First-principles data

potassium lutetium arsenide (K3LuAs2) (Ibam) was studied in r2SCAN+rVV10, where its electron occupation of the 3p subshell per potassium atom equals 6.0, its centre of gravity of the occupied K 3p states with respect to the top of the valence band equals -14.62 eV, its electron occupation of the 5d subshell per lutetium atom equals 2.0, its electron occupation of the 4f subshell per lutetium atom equals 14, its centre of gravity of the occupied Lu 4f states with respect to the top of the valence band equals -4.26 eV and its electron occupation of the 4s subshell per arsenic atom equals 1.6.
gold gallium germanide (Au5Ga2Ge2) (C2/m) was studied in r2SCAN, where its electron occupation of the 5d subshell per gold atom equals 9.6, its gold 5d band centre (filled states only, Fermi level at zero) equals -5.12 eV, its electron occupation of the 4s subshell per gallium atom equals 1.4, its gallium 4s band centre (filled states only, Fermi level at zero) equals -6.38 eV, its electron occupation of the 4p subshell per gallium atom equals 2.1 and its gallium 4p band centre (filled states only, Fermi level at zero) equals -4.22 eV.
Within r2SCAN+rVV10, C15H15FN4O4 (P-1) is found to have an electron occupation of the 2p subshell per nitrogen atom of 3.3, a centre of gravity of the occupied N 2p states with respect to the top of the valence band of -5.32 eV, an electron occupation of the 2p subshell per fluorine atom of 5.3 and a centre of gravity of the occupied F 2p states with respect to the top of the valence band of -5.92 eV.
ScCu2AgGa2 intermetallic (P-3m1) was studied in r2SCAN, where its electron occupation of the 3d subshell per scandium atom equals 2.0, its scandium 3d band centre (filled states only, Fermi level at zero) equals -2.08 eV, its electron occupation of the 3d subshell per copper atom equals 9.7, its copper 3d band centre (filled states only, Fermi level at zero) equals -3.32 eV, its electron occupation of the 4d subshell per silver atom equals 9.7 and its silver 4d band centre (filled states only, Fermi level at zero) equals -5.39 eV.